{"formula": "Ta10IrPd", "sg": "P-1", "xc": "rVV10", "theoretical VBM–CBM gap [eV]": 0.0}
{"formula": "ZrNCl", "case": "carbon atom occupying a nitrogen lattice site (CN) in a sheet, 1 out of 8", "xc": "MS1", "remark": "doubtful", "work function [eV]": 6.7}
{"formula": "HfTa3C4", "sg": "No. 65", "case": "neutral oxygen at an interstitial site (O(i)), periodic cell with 32 atoms", "xc": "r2SCAN", "maximum host-atom displacement [Å]": 0.387}
{"formula": "W3Mo2S7Se3", "sg": "No. 8", "case": "ultrathin sheet, number of layers: 2", "xc": "r2SCAN", "theoretical E_g (direct) [eV]": 1.291}
{"formula": "Mn2CoAl", "sg": "No. 99", "case": "(110) facet, 4.0 Å slab", "xc": "PBEsol+DMFT", "theoretical VBM–CBM gap [eV]": 0.0}
{"formula": "CsK2At3", "sg": "P-3m1", "case": "(10-10) surface, 9.0 Å film", "xc": "HSE06", "theoretical E_g (direct) [eV]": 3.112}
{"formula": "La7Bi3N2", "sg": "I4/mmm", "xc": "HSE06", "mean density of states in a window of roughly ±0.4 eV centred on E_F [states/eV per atom]": 0.615}
{"formula": "Rh4NiZnIn2", "sg": "No. 123", "case": "neutral vacant rhodium site (VRh), periodic cell with 32 atoms", "xc": "r2SCAN+rVV10", "mean density of states in a window of roughly ±0.4 eV centred on E_F [states/eV per atom]": 0.494, "spin polarisation of the electronic states near the Fermi level [%]": -34.81, "cell spin magnetic moment [Bohr magnetons]": 7.322, "maximum site-projected spin moment [Bohr magnetons]": 1.130}